First-principles data

Au substituting for Ir in D019 WIr3 [P63/mmc] (1 in 18) was studied in r²SCAN, where its unit-cell parameter a equals 5.522 Å, its length of lattice vector c equals 4.416 Å, its avg. dopant–NN distance (12 neighbors) equals 2.775 Å and its relative change in volume per atom equals 0.830 %. The (100) face of AuAl8 [I4/mmm, #139] (8.5-Å-thick slab) was studied in HSE06 (remark: doubtful), where its density of states N(E) averaged over approximately EF ± 0.2 eV equals 0.296 states/eV per atom.